Simulation summary

Au2Ga2Se3S in #42 by DFT-r2SCAN => calculated density 5.164 g/cm3, mean nearest-neighbour distance 2.366 angstrom, a-axis lattice constant 6.112 angstrom, b 14.22 angstrom, c 11.87 angstrom, average of the 10 shortest interatomic distances from the Au site 3.528 angstrom
Ta2Nb2Ni5 in #71, on the lattice of Ta2Nb2Ir5 by DFT-PBEsol => elastic Debye temperature θD 243.2 K
Gd2HgPtAl8Ge4 in #12 by DFT-r2SCAN => total magnetic moment per atom 0.89 μ_B/atom
O (oxygen) in #136, at 6 GPa by sX-LDA => largest atomic spin magnetic moment 0.889 μ_B
CuCoPtPd in Pmmm by r2SCAN-L => density of states N(E) averaged over approximately EF ± 0.2 eV 0.828 states/eV per atom, spin polarization near the Fermi level -61.21 %, largest atomic spin magnetic moment 2.047 μ_B
Rb2KAu3Bi2 in #166, +1.5% shear strain between [0001] and [11-20] by WC => electron band mass 0.38 m_e
Sc5Mn4Cu in #123 by DFT-PBEsol => cell volume per atom 16.1 A^3/atom
Pb2CdSnSe4 in Cmmm by DFT-r2SCAN (remark: doubtful: two programs disagree under PBEsol) => optical constant n at 589 nm 4.766